Simulation summary

formula, space group, functional, remark, result, measured
YAlSe3, Ama2, HSE06 hybrid DFT, -, calculated minimum direct energy gap 2.72 eV, -
monoclinic Cr1 Cs1 O7 V2, "P2/c, #13", HSE06 hybrid DFT, -, calculated minimum direct energy gap 3.21 eV, -
monoclinic aluminum triiodide (AlI3), "C2/m, #12", HSE06 hybrid DFT, -, calculated minimum direct energy gap 4.16 eV, -
rhombohedral Ge1 O6 Rb2 Te1, "R3, #146", HSE06 hybrid DFT, -, calculated minimum direct energy gap 4.76 eV; calculated fundamental gap including spin–orbit effects 4.58 eV, -
In2TeS2, I41md, HSE06 hybrid DFT, -, calculated minimum direct energy gap 2.51 eV, -
antifluorite disodium oxide, -, r2SCANh, -, calculated minimum direct energy gap 3.41 eV; crystallographic density D_x 2.50 g cm⁻³; energy relative to competing phases -385 meV per atom, density 2.395 g/cm³
LiTb2RuO6, P21/c, HSE06 hybrid DFT, 4f levels left out, calculated minimum direct energy gap 2.67 eV; calculated fundamental gap including spin–orbit effects 2.53 eV, -
trigonal Ca1 Mg2 O8 P2, "P-3, #147", HSE06 hybrid DFT, -, calculated minimum direct energy gap 6.82 eV, -